Computed values

InAl₃O₆ (space group #146), (0001) plane strained biaxially by -1.2% by DFT (PBEsol) → lattice constant a 4.905 Å, lattice constant c 13.43 Å, density 5.197 g/cm³, mean distance to the nearest neighbour 1.886 Å, shortest distance from In to its first shell of neighbours 2.054 Å, longest distance from In to its first shell of neighbours 2.271 Å